Simulation summary

HSE06 ΔSCF on r2SCAN+rVV10 geometries predicts that an N atom (in a molecule with no bond to the surface; bonded to 2 H and C; accepting an H bond from O, donating an H bond to O) of intact adsorbed aniline on (101)-oriented α-cristobalite SiO₂ with a single-silanol surface concentration of 4.9 × 10¹⁴ cm⁻² (adsorbed at an areal density of 0.61/nm²) (remark: not checked against measurements) has a core-level N 1s binding-energy shift (relative to N bonded to 2 H and C in gaseous aniline) of 0.02 eV.

HSE06 ΔSCF on r2SCAN+rVV10 geometries predicts that an N atom (in C6H18HfN3; bonded to 2 C and Hf, and to Si of the surface) of the adsorbed product of the step N-H* + Hf(NMe2)4 → N-Hf(NMe2)3* + HNMe2 on amorphous Si₃N₄ with NH₂ and NH surface densities of 4.3 and 4.3 nm⁻², respectively (adsorbed at an areal density of 0.86/nm²) (remark: not checked against measurements; one small patch, and a learned potential made the glass; the surface is metastable, as it has a lower form; the product may have lower forms) has a core-level N 1s binding-energy shift (relative to N bonded to 2 C and Hf in gaseous Hf(NMe2)4) of -0.33 eV.

r2SCAN ΔSCF on r2SCAN+rVV10 geometries gives an N atom (bonded to 2 H, and to 2 Ir of the surface) of intact adsorbed NH2 on bare Ir(111) (coverage 0.98 per nm²) (remark: not checked against measurements) a core-level N 1s binding-energy shift (relative to N bonded to 3 H in gaseous NH3, after adding the adsorbate-free surface's work function) of -1.55 eV, an initial-state part of the N 1s shift (relative to N bonded to 3 H in gaseous NH3, after adding the adsorbate-free surface's work function) of 3.22 eV and a final-state (screening) part of the N 1s shift (relative to N bonded to 3 H in gaseous NH3, after adding the adsorbate-free surface's work function) of -4.77 eV.

RPBE ΔSCF on r2SCAN+rVV10 geometries predicts that an N atom (in NH2; bonded to 2 H, and to 2 Mo of the surface) of the adsorbed product of the step NH3 → NH2* + H* (NH3 dissociates at a bond to H) on bare (110)-oriented molybdenum surface (adsorbed at an areal density of 0.89/nm²) (remark: not checked against measurements; the product may have lower forms) has a core-level N 1s binding-energy shift (relative to N bonded to 3 H in gaseous NH3, after adding the adsorbate-free surface's work function) of -3.02 eV.

r2SCAN ΔSCF on r2SCAN+rVV10 geometries predicts that an N atom (bonded to N, and to Si and Co of the surface) of intact adsorbed N2O on clean Si-Co-Si trilayer-terminated CoSi₂(111) (adsorbed at an areal density of 0.91/nm²) (remark: not checked against measurements; at best metastable, as a reacted form is lower) has a core-level N 1s binding-energy shift (relative to N bonded to N in gaseous N2O, after adding the adsorbate-free surface's work function) of -4.68 eV, an initial-state part of the N 1s shift (relative to N bonded to N in gaseous N2O, after adding the adsorbate-free surface's work function) of 0.32 eV and a final-state (screening) part of the N 1s shift (relative to N bonded to N in gaseous N2O, after adding the adsorbate-free surface's work function) of -5.00 eV.

r2SCAN ΔSCF predicts that an N atom (bonded to 1 N at 1.38 Å and 3 Ti at 2.10 to 2.25 Å; bonded to the added N; in the electrode's outer plane) at interstitial N (1.2 Å outside the electrode's outer plane) in a stack of TiN(001)/amorphous HfO₂/TiN(001) with an excess of 5.2 O atoms nm⁻² (remark: atoms' shifts narrowly missed their lab check; one small model of the interface; the stack has a lower, rebuilt form; includes a wider rearrangement of the stack) has a core-level N 1s binding-energy shift (relative to the same atom without the defect) of 1.36 eV.

HSE06 ΔSCF on r2SCAN geometries predicts that the N-N pair (N_O–N_O) in rutile germanium dioxide in P4₂/mnm (charge +2, atom: N with 1 N at 1.24 Å and 2 Ge at 1.87 to 2.12 Å, part of the defect) (remark: such values missed their lab check) has a core-level N 1s binding-energy shift (relative to N on O's site at charge -1) of 4.77 eV.

r2SCAN ΔSCF predicts that Si on B's site in h-BN in P63/mmc (at the measured lattice, charge +1, atom: N with 2 B at 1.44 Å and 1 Si at 1.66 Å, 1.7 Å from the defect) (remark: such values missed their lab check) has a core-level N 1s binding-energy shift (relative to the perfect crystal) of 0.85 eV, an initial-state part of the N 1s shift (relative to the perfect crystal) of 0.87 eV and a final-state (screening) part of the N 1s shift (relative to the perfect crystal) of -0.02 eV.

RPBE ΔSCF on r2SCAN+rVV10 geometries gives an N atom (in C4H12N2Si; bonded to 2 C and Si) of reacted SiH2(NMe2)2 (split into C4H12N2Si (on Al and Ru) and 2 × H (on Ru)) on pristine RuAl(110) (adsorbed at an areal density of 1.00/nm²) (remark: not checked against measurements; other products may be lower) a core-level N 1s binding-energy shift (relative to N bonded to 2 C and Si in gaseous SiH2(NMe2)2, after adding the adsorbate-free surface's work function) of -1.11 eV.

HSE06 ΔSCF on r2SCAN+rVV10 geometries gives an N atom (bonded to 2 C and Zr, and to Hf of the surface) of intact adsorbed ZrCp(NMe2)3 on hydroxylated monoclinic HfO₂(-111) surface (2.3 terminal OH/nm², 2.3 bridging OH/nm²) (adsorbed at an areal density of 0.76/nm²) (remark: not checked against measurements) a core-level N 1s binding-energy shift (relative to N bonded to 2 C and Zr in gaseous ZrCp(NMe2)3) of 0.26 eV.

HSE06 ΔSCF on r2SCAN+rVV10 geometries predicts that an N atom (in C9H24HfN3; bonded to 2 C and Hf, and to Zr of the surface; one of 2 alike) of the adsorbed product of the step Hf(NEtMe)4 → Hf(NEtMe)3* + NEtMe* on bare, unpassivated (-111) surface of the monoclinic polymorph of ZrO₂ (adsorbed at an areal density of 0.75/nm²) (remark: not checked against measurements; the product may have lower forms) has a core-level N 1s binding-energy shift (relative to N bonded to 2 C and Hf in gaseous Hf(NEtMe)4) of 0.19 eV.

PBEsol ΔSCF on r2SCAN+rVV10 geometries predicts that an N atom (bonded to 2 C, and to Si of the surface) of intact adsorbed pyridine on p(2×2) asymmetric-dimer phase of clean Si₀.₅Ge₀.₅(100) (adsorbed at an areal density of 0.82/nm²) (remark: not checked against measurements; one random arrangement of the alloy; less sure, as electrons probably drifted into a level that the hole pulls down) has a core-level N 1s binding-energy shift (relative to N bonded to 2 C in gaseous pyridine) of 0.56 eV.

HSE06 ΔSCF on r2SCAN geometries gives the B-F pair (B_Ga–Fᵢ) in alpha-gallium nitride (charge -1, atom: N with 1 B at 1.63 Å and 3 Ga at 1.93 to 2.01 Å, 1.6 Å from the defect) (remark: such values missed their lab check) a core-level N 1s binding-energy shift (relative to the perfect crystal) of -0.14 eV.

HSE06 ΔSCF gives an N atom (bonded to 1 H at 1.01 Å and 2 Si at 1.71 to 1.75 Å; 5.1 Å from the defect's centre; 2.9 Å into the amorphous Si3N4 from the interface) at an N vacancy (charge 0; spin moment 1 μB; 5.8 Å into the amorphous Si3N4 from the interface) in a stack of SiO2 on Si3N4 (remark: atoms' shifts narrowly missed their lab check; one small model of the interface; the mean of any spin-split line; atoms move off their sites) a core-level N 1s binding-energy shift (relative to the mean line inside the amorphous Si3N4 without the defect) of 0.51 eV.

HSE06 ΔSCF on r2SCAN+rVV10 geometries gives an N atom (bonded to 2 C and Zr, and to Mg of the surface; one of 3 alike) of intact adsorbed Zr(NEtMe)4 on pristine MgO(100) (adsorbed at an areal density of 0.71/nm²) (remark: not checked against measurements) a core-level N 1s binding-energy shift (relative to N bonded to 2 C and Zr in gaseous Zr(NEtMe)4) of -0.37 eV.

r2SCAN ΔSCF gives Al-site Hg in wurtzite aluminum nitride in P6₃mc (charge -1, atom: N with 3 Al at 1.83 to 1.84 Å and 1 Hg at 2.22 Å, 2.2 Å from the defect) (remark: such values missed their lab check) a core-level N 1s binding-energy shift (relative to the perfect crystal) of -1.18 eV, an initial-state part of the N 1s shift (relative to the perfect crystal) of -0.84 eV and a final-state (screening) part of the N 1s shift (relative to the perfect crystal) of -0.34 eV.